## HfZrO4 (space group Pc), C on O's site next to a vacancy of O, polar orthorhombic phase, Hf and Zr in alternate (001) planes, charge +1, spin 1/2, on the O site with 2 Hf and 2 Zr at a mean 2.19 Å and the O site with 2 Hf and 2 Zr at a mean 2.19 Å, about C1 symmetry, nucleus: O with 2 Hf at 2.04 to 2.13 Å and 1 Zr at 2.14 Å, 2.84 Å from the atom with the most spin
PBEsol on HSE06 geometries results
remark: this charge is never the stable one
isotropic ¹⁷O hyperfine coupling a: -6.00 MHz
axial ¹⁷O hyperfine coupling b (A∥ = a + 2b): -6.44 MHz
quadrupole coupling eQVzz/h of ¹⁷O: 1.11 MHz
net spin on the atom (in its Voronoi cell): 0.045 electrons

## ZrSiO₄ (space group I4₁/amd), V_Si defect, charge -3, spin 1/2, about Cs symmetry, nucleus: O with 2 Zr at 2.06 to 2.15 Å and 1 O at 2.23 Å, with the most spin
HSE06 results
remark: this charge is never the stable one
isotropic ¹⁷O hyperfine coupling a: -63.9 MHz
axial ¹⁷O hyperfine coupling b (A∥ = a + 2b): -130 MHz
quadrupole coupling eQVzz/h of ¹⁷O: -14.7 MHz
field-gradient asymmetry η: 0.24
net spin on the atom (in its Voronoi cell): 0.875 electrons
net s spin on the atom (in its PAW sphere): 0.014 electrons